hybrid DFT (HSE06) gives a B-for-Ga substitution neighboring Be in an interstitial position in GaN (gallium nitride) (charge +1, spin 1/2, about Cs symmetry, nucleus: Ga with 4 N at 1.94 to 2.04 Å, 3.29 Å from the atom with the most spin) (remark: this charge is never the stable one; the isotropic part lacks core polarization) a ⁶⁹Ga isotropic hyperfine coupling of 311 MHz and a b(⁶⁹Ga) (axial hf term, A∥ = a + 2b) of 10.7 MHz.
r²SCAN on HSE06 geometries predicts that Fe on Ga's site next to Ge on Ga's site in β-Ga2O3 (space group C2/m) (charge +1, spin 5/2, on the Ga site with 4 O at a mean 1.84 Å and the Ga site with 6 O at a mean 2.00 Å, about C1 symmetry, nucleus: Ga with 4 O at 1.83 to 1.86 Å, 3.28 Å from the atom with the most spin) (remark: the isotropic part lacks core polarization; in a test radical the isotropic part was over 25% off the all-electron value) has a ⁶⁹Ga isotropic hyperfine coupling of 6.52 MHz and a b(⁶⁹Ga) (axial hf term, A∥ = a + 2b) of 0.85 MHz.